Computed values

BiO2 (P21); r²SCAN; bulk modulus: 88 GPa
Ir2Pt (P-3m1); r²SCAN; mass per unit volume: 22.03 g/cc; energy relative to competing phases: 20 meV per atom; cohesive energy per atom: 6.62 eV atom⁻¹; electronic density of states at the Fermi level N(EF): 1.13 per eV per atom
TaPt (P4/nmm), (111) surface; r²SCAN; surface energy: 2.34 J m⁻²
TaTe4 (P4/mcc), interstitial H; r2SCAN+rVV10; H–host binding energy for a single guest atom: -0.20 eV; relaxation volume of one H interstitial: 13.1 Å3